## Sn3Zr5 (No. 193)
optB88-vdW results
lattice constant a: 8.524 Å
lattice constant c: 5.790 Å
experiment: a = 8.46, c = 5.78 Å (D8_8 type, single crystal, X-ray diffraction)

## Ti4BaO9 (No. 59)
HSE06+D3 results
volume: 12.1 Å³/atom